When rorisite (calcium chlorofluoride) is calculated with DFT (r2SCAN), the self-trapping energy for holes is 1.15 eV and the ε_STH − ε_VBM is 2.86 eV.